Calculated properties

Q: What does PBEsol give for Si<sub>3</sub>GeSn<sub>2</sub> (#8)?
A: The mean distance from Ge to its 4 nearest neighbours is 2.478 Å.

Q: What does PBEsol give for ordered Pb<sub>2</sub>CSi<sub>0.5</sub>Ge<sub>0.5</sub> (#6) (periodic 1/1 multilayer)?
A: The mean distance from Ge to its 4 nearest neighbours is 2.664 Å and the mean distance from Si to its 4 nearest neighbours is 2.634 Å.

Task: estimate the r²SCAN result for ordered Sn<sub>0.5</sub>Si<sub>0.25</sub>Ge<sub>0.25</sub> (#13) (periodic 2/2 multilayer).
Answer: mean distance from Ge to its 4 nearest neighbours 2.611 Å and mean distance from Si to its 4 nearest neighbours 2.540 Å